Computed values

DD-PBE0 on HSE06 geometries predicts that a defect pair of germanium substituting for gallium and titanium substituting for gallium in β-Ga₂O₃ (charge +1, spin 1/2, on the Ga site with 4 O at a mean 1.84 Å and the Ga site with 6 O at a mean 2.00 Å, about C1 symmetry, nucleus: Ga with 4 O at 1.83 to 1.87 Å, 3.45 Å from the atom with the most spin) (remark: rough, as it's sensitive to the k-mesh; the isotropic part lacks core polarization) has an isotropic hyperfine parameter a(⁶⁹Ga) of 14.8 MHz and a Ga-69 dipolar hyperfine constant A_dip (A∥ = A_iso + 2A_dip) of 0.74 MHz. PBEsol on HSE06 geometries gives a defect pair of tin substituting for gallium and a gallium vacancy in wurtzite GaN (charge 0, spin 1, about Cs symmetry, nucleus: Ga with 4 N at 1.92 to 1.96 Å, 1.92 Å from the atom with the most spin, mean of 2 alike) (remark: the isotropic part lacks core polarization) an isotropic hyperfine parameter a(⁶⁹Ga) of -42.6 MHz and a Ga-69 dipolar hyperfine constant A_dip (A∥ = A_iso + 2A_dip) of 0.71 MHz.